monoclinic Sr2LaSbO6 [P2_1/c], neutral lanthanum-on-strontium antisite defect, 40-atom cell, from the pure elements / optB88-vdW (remark: doubtful: it includes the strain energy of another functional's geometry) / defect formation enthalpy ΔHf: 0.0 eV
orthorhombic Ti5NbIr6 [Immm], (010)-oriented surface, 10.5 Å film / LDA / E_vac − EF: 4.1 eV
orthorhombic Nb2W3MoC6 [Pmm2] / r2SCAN / ΔEf: -0.2 eV atom⁻¹
monoclinic ZrSn2TiTe8 [C2/m] / PET-MAD-S 1.6 (machine-learned potential) (remark: doubtful: it includes the strain energy of another functional's geometry) / ΔEf: -0.5 eV atom⁻¹